DFT results

DFT (r2SCAN) gives H as an interstitial at the interface of Ti5Si3(0001) on Si0.5Ge0.5(111) (0.63×10¹⁴ per cm²) (remark: the contact is strongly strained; an idealized interface; this method failed its lab check) an energy to transfer the dopant from the Si0.5Ge0.5 interior to the interface of -1.55 eV and an energy to transfer the dopant from the Ti5Si3 interior to the interface of 0.68 eV.